DFT results

When ZrGa$_{2}$ [P6/mmm] (+3% shear strain between [0001] and [11-20]) is calculated with DFT (LDA), the lowest optical phonon at the zone centre (negative if imaginary) is -29.63 cm⁻¹.